{"compound": "Ni(CH₂CHCH)/NiSi(010) (Ni/Si-terminated, axis convention b < a < c)", "method": "rev-vdW-DF2", "nearest-neighbour Ni_ads–Si_surf distance [Å]": 2.20, "shortest Ni(adsorbate)–Ni(surface) bond length [Å]": 2.40, "nearest-neighbour C_ads–Si_surf distance [Å]": 1.88, "longest Ni–C bond in the adsorbed species [Å]": 2.34, "adsorbate C–H bond length [Å]": 1.10, "largest C-C bond length inside the adsorbate [Å]": 1.50}